Computed values

Q: What does r2SCAN+rVV10 give for H2 adsorbed on a full inhibitor layer of trimethoxy(phenyl)silane (bound by SiPh(OMe)3 → SiC9H13O3* + ½ H2; 1.3 per nm²) on pristine W(110) (1.48 nm² cell) (remark: some of the layer's molecules broke further as it was packed)?
A: The shortest distance from the molecule's H to the surface's C is 2.93 Å and the net Bader charge of the adsorbed molecule is -0.02 e.